DFT results

The initial uptake of MoCl5 after the inhibitor aniline (100 Pa; a full layer wherever it stays) on bare Mo(110) versus amorphous SiO2 with 4.1 OH per nm² (precursor at 10 Pa) was studied in transition-state theory on rev-vdW-DF2//r²SCAN+rVV10 (no better than guessing on published processes) (remark: this method missed its lab check on sticking probabilities; first steps on ideal surfaces, not a film's selectivity; one patch of a glass that a learned potential made; the slab has a lower form; this approach missed its lab check on selectivity; uptake on SiO2 may be too low), where its log10 of the uptake rate on Mo(110) over that on SiO2 (400 °C) equals -0.8 and its log10 of the uptake rate on Mo(110) over that on SiO2 (550 °C) equals -0.8.